HSE06 on r2SCAN geometries run on amorphous In-Zn oxide (In:Zn = 1:2), In atom (bonded to 7 O; to 6 O without the defect; 3.10 Å from the defect) at an O vacancy holding two H (charge +2; as one H on metal and a hydroxyl; the missing O was bonded to 1 In and 3 Zn; nearest metals Zn at 1.9 Å, Zn at 2.0 Å, In at 2.2 Å, Zn at 2.2 Å and Zn at 2.8 Å) (remark: such values missed their lab check, which had only other elements; a learned potential made the glass) finished: C_Q(¹¹⁵In) = -189 MHz